{"compound": "chalcopyrite MgSiAs2", "space_group": "I-42d", "method": "AMSET without the carriers' screening of phonons (r²SCAN's bands fitted to HSE06's, with spin-orbit coupling)", "relative contribution of polar optical phonons to electron scattering in the pure crystal at 600 K [%]": 94, "thermoelectric power factor (PF) anisotropy ratio, best/worst axis, with electron doping optimised for the best axis (AMSET, T = 600 K)": 1.6, "(S²σ)_max along the best-performing axis (n-type, T = 600 K, AMSET) [μW/(cm K²)]": 30.8, "electrical conductivity at an electron concentration of 10¹⁹ cm⁻³ and 600 K (AMSET) [S/cm]": 123, "AMSET-calculated mobility at 600 K for an electron concentration of 10¹⁹ cm⁻³ [cm2/V·s]": 77}
{"compound": "YBeBi", "space_group": "Cmcm", "method": "r²SCAN+rVV10, from the Fermi surface", "direction-averaged plasma frequency [eV]": 4.25}
{"compound": "CaPdSn2 intermetallic", "space_group": "Cmcm, No. 63", "system": "(130) face", "method": "r²SCAN", "work function [eV]": 3.71}
{"compound": "magnesium palladium telluride Mg2Pd5Te", "space_group": "Pbam, No. 55", "method": "r²SCAN", "net magnetization [μB per atom]": 0.00}